Calculated properties

Compound, Space group, Theory, Magnetic moment per atom [μ_B/atom]
Cr₃NSn, P4̄m2, r2SCAN, 0.00
NbCo4B2, Cmmm, r2SCAN, 0.81